{"compound": "orthorhombic Al₄InSb₅", "space_group": "#44", "method": "the study of doping limits (r2SCAN+rVV10, against HSE06's band edges)", "n-type doping limit below the conduction-band bottom [eV]": 0.09, "p-type doping limit above the valence-band top [eV]": -0.56}
{"compound": "trigonal CHfTa", "space_group": "#156", "method": "r²SCAN", "volume [Å³ per atom]": 14.9}
{"compound": "15R-SZn", "space_group": "#160", "method": "r²SCAN", "remark": "no self-trapped carrier was found", "hole self-trapping energy [eV]": 0.00}
{"compound": "orthorhombic CsPd₃PtTe₂", "space_group": "#38", "method": "r²SCAN", "density [g/cm³]": 8.46, "energy above competing phases [meV/atom]": 57, "cohesive energy [eV/atom]": 3.77, "states at Fermi level [per eV per atom]": 0.49}
{"compound": "spinel GeN₄Sn₂", "method": "r2SCAN+rVV10", "energy of formation [eV per atom]": 0.01}
{"compound": "T′-La₂O₄Pd", "method": "r²SCAN", "density [g/cm³]": 7.16, "cohesive energy [eV/atom]": 6.15, "states at Fermi level [per eV per atom]": 0.388, "experiment": "density = 7.177 g/cm³ (powder, X-ray)"}
{"compound": "hexagonal BeTe", "space_group": "#186", "method": "r2SCAN+rVV10, without spin-orbit coupling, averaged at 300 K, over all directions", "mean hole mass [mₑ]": 0.62}
{"compound": "rhombohedral AgCuO₄Sc₂(101̄4) slab", "space_group": "#166", "method": "r2SCAN+rVV10", "surface energy [J/m²]": 1.02}